Simulation summary

missing oxygen atom near the interface of o-Hf<sub>0.5</sub>Zr<sub>0.5</sub>O<sub>2</sub>(100) on a-SiO<sub>2</sub>, 1.8 Å into the amorphous SiO2 from interface 1, total charge 0, reaction: Si-Si + HF → Si-F + H-Si
functional: HISS
remark: one path at one site in one model; an end point may not be fully relaxed; may include a change elsewhere in the stack; the path dips below its end; the products have a lower arrangement; not checked against measurements
ΔE<sub>FS</sub> vs. neutral site + HF(g): -0.55 eV